DFT results

formula  case  functional  remark  core-level Hf 4f7/2 binding energy (from the vacuum level of the adsorbate-free surface, calibrated to one measured line) [eV]
clean monoclinic HfO2(001) slab  surface Hf atom (bonded to 6 O, and to F of the adsorbate; 1.2 Å below the adsorbate-free surface's top heavy atom) beside reacted XeF2 (split into Xe (on Hf) and 2 × F (on Hf)), areal coverage of 0.95 per square nanometer  HSE06 ΔSCF on r2SCAN+rVV10 geometries  its lab check passed, but had no case like this; the surface is metastable, as it has a lower form; its calibration, in a metal, may not carry over; other products may be lower; less sure for a transition metal in a compound  22.11